CuNdP2 (I-4m2, No. 119) / DFT-r2SCAN / ΔE_f -0.96 eV/atom
ZnHgCd2Te2SeS (Pmm2, No. 25) / DFT-PBEsol / ΔE_f -0.39 eV/atom
Ru2MoV3 (P4/mmm, No. 123) / DFT (LDA) / ΔE_f -0.24 eV/atom
AlNiRuHf (F-43m, No. 216) / DFT-r2SCAN / ΔE_f -0.69 eV/atom